wurtzite gallium nitride, As-B pair (AsN–BGa), charge +1, spin 1/2, about Cs symmetry, nucleus: Ga with 3 N at 1.92 to 1.93 Å and 1 As at 2.31 Å, 2.31 Å from the atom with the most spin, mean of 2 alike by HSE (remark: the isotropic part lacks core polarization) -> ⁶⁹Ga A-tensor eigenvalue of least magnitude -25.4 MHz, middle principal value of A(⁶⁹Ga) by magnitude -38.9 MHz, ⁶⁹Ga A-tensor eigenvalue of largest magnitude -40.2 MHz